{"compound": "Tb3NTe3", "space_group": "P21/c, monoclinic", "method": "r2SCAN+rVV10", "principal EFG component Vzz at the N site [×10²¹ V/m²]": 0.89, "N quadrupolar asymmetry parameter ηQ": 0.35, "N quadrupolar coupling magnitude [MHz]": 0.439, "max. NQR freq. (N) [MHz]": 0.368}
{"compound": "CsAgF3", "space_group": "I4/mcm, tetragonal", "method": "DFT (r2SCAN)", "shear elastic modulus [GPa]": 20.5, "Young's modulus [GPa]": 53.4, "Poisson's coefficient ν": 0.30, "ρ_calc [g cm⁻³]": 5.54, "bulk modulus −V(∂P/∂V) [GPa]": 42.0, "universal anisotropy index A^U": 0.50}